Computed values

- Pb₂STe (11-20) in R-3m, #166, 8.7 Å thick film: DFT-LDA (remark: doubtful: it includes the strain energy of another functional's geometry) surface energy per unit area 0.48 J m⁻²
- Co3Pd in Imm2, (100) surface, 5.1 Å film: DFT (r2SCAN) (remark: doubtful: it includes the strain energy of another functional's geometry) surface energy per unit area 2.06 J m⁻²
- rock-salt cadmium oxide (001), 16.5 Å thick film: MACE-MPA-0 (machine-learned potential) surface energy per unit area 0.51 J m⁻²; vs observed: CdO (Fm-3m): mean surface energy = 0.5 J/m² (rough surface enthalpy from heat of dissolution of powder, heat of solution calorimetry)
- TiMoC in P3m1, (11-20) surface, 4.5 Å film: DFT (PBE) mean density of states in a window of roughly ±0.2 eV centred on EF 0.855 states/eV per atom
- Zr₂GeSiO₈ in Cmm2, #35, neutral O monovacancy (site 2 of 4), 24 atoms per supercell, pure elements as reference: DFT-LDA (remark: doubtful: it includes the strain energy of another functional's geometry) defect formation energy 4.12 eV
- cadmium hydride (CdH₂) in Fm-3m, #225, (111) surface, 8.8 Å thick film: DFT (r2SCAN) (remark: doubtful) work function 4.46 eV
- yttrium gallium aluminum nitride (YGa₂AlN₄) in P2/m, #10: PET-OMAD-S (machine-learned potential) atomic volume 10.5 Å3/atom
- indium copper oxide (InCu₇O₄) in P2/m, #10, neutral O monovacancy (3-fold site), 24 atoms per supercell, pure elements as reference: MACE-MPA-0 (machine-learned potential) defect formation energy 2.18 eV
- Hf3S4Se2, Br substituting for S (site 3 of 4) in a sheet, 1 in 12: HSE03 (remark: doubtful) net spin magnetisation per cell 1 Bohr magnetons
- Ge₃N₄ (germanium nitride) in I-43d, #220, neutral Ge monovacancy, 28-atom supercell: DFT (PBE) net spin magnetisation per cell 4 Bohr magnetons
- Mg₂AsH in P4/mmm, #123, Se on the As site, site fraction 1/8: PBE+D4 substitution energy E_sub -0.78 eV
- tungsten molybdenum carbide (WMo₂C₃) in P-6m2, #187, vanadium on the Mo site, site fraction 1/8: MACE-MPA-0 (machine-learned potential) substitution energy E_sub -0.31 eV
- CdZnGe₂O₆ in R3, #146, neutral Ge monovacancy (site 1 of 2), 40 atoms per supercell, pure elements as reference: DFT-LDA (remark: doubtful: it includes the strain energy of another functional's geometry) defect formation energy 10.44 eV
- Ga₂AlAsSb₂ in P3m1, #156, Sn on the Al site, site fraction 1/4: PBEsol+D3(BJ) (remark: doubtful: it includes the strain energy of another functional's geometry) substitution energy E_sub 0.78 eV
- 4H-silver in P6₃/mmc, #194, substitutional Pb (site 2 of 2), site fraction 1/36: AM05 mean density of states in a window of roughly ±0.4 eV centred on EF 0.253 states/eV per atom
- chalcopyrite AgGaS2 in I-42d, As substituting for S, 1 in 16: DFT (r2SCAN) net spin magnetisation per cell 1 Bohr magnetons, largest on-site spin moment 0.228 Bohr magnetons
- Hg₂Zn₃S₄Se (010) in Imm2, #44, 5.9 Å thick film: r2SCAN+D4 electron affinity 4.11 eV
- YNb6Sn6 in P6/mmm: DFT-LDA mean density of states in a window of roughly ±0.4 eV centred on EF 0.433 states/eV per atom
- VO₂ (vanadium dioxide), (100)-oriented slab, with a thickness of about 9 Å: DFT-LDA magnetic moment per atom 0.32 Bohr magnetons per atom
- intermetallic Cu₃Ni (111) in Pm-3m, #221, 8.2 Å thick film: EAM (force field) surface energy per unit area 1.54 J m⁻²
- B1 manganese(II) oxide (001), 13.3 Å thick film: DFT (PBE) (remark: not the ground state) spin polarisation near the Fermi level 38.85 %, largest on-site spin moment 4.405 Bohr magnetons
- KO₃Br (11-20) in R3m, #160, 11.8 Å thick film: DFT (r2SCAN) surface energy per unit area 0.20 J m⁻²
- titanium nickel silicide (TiNiSi) in P4/nmm, #129, (001) surface, 18.6 Å thick film: DFT (PBE) work function 3.47 eV
- L12 LaTl3 in Pm-3m, (111) surface, 5.5 Å film: SevenNet-0 (machine-learned potential) surface energy per unit area 0.42 J m⁻²
- intermetallic CoPt₂Cu (110) in Pmmm, #47, 8.6 Å thick film: DFT (PBEsol) (remark: doubtful) spin polarisation near the Fermi level -50.82 %
- titanium vanadium silicide (TiVSi₄) in P2/c, #13, (001) surface, 8.1 Å thick film: DFT-LDA work function 4.38 eV
- Mo₃SeS₂Te₃, 2D slab: WC (remark: doubtful) IP 5.49 eV
- SiGe in P3m1, #156, In on the Si site, site fraction 1/18: RPBE (remark: doubtful: it includes the strain energy of another functional's geometry) substitution energy E_sub 0.77 eV
- WMoO6 in Pm, sheet, 2 layers: LAK (remark: doubtful) electron affinity 6.97 eV
- vanadium titanium oxide (VTiO₄) in Cmmm, #65: DFT (PBEsol) mean density of states in a window of roughly ±0.2 eV centred on EF 0.461 states/eV per atom, spin polarisation near the Fermi level 97.36 %, largest on-site spin moment 0.735 Bohr magnetons
- Pd₄Si₃Ge in Pm, #6: DFT (PBEsol) formation energy from the elements -0.59 eV per atom
- rock-salt lead selenide (001) in Fm-3m, #225, 18.5 Å thick film: DFT (PBEsol) IP 4.47 eV